DFT results

1. (001) θ-aluminum(III) oxide surface (space group C2/m), 16.4 Å thick film: PBEsol ionization energy 6.63 eV
2. ZrSSe (space group P3m1), two-dimensional structure, 4-layer: PBE+D3(BJ) ionization energy 5.71 eV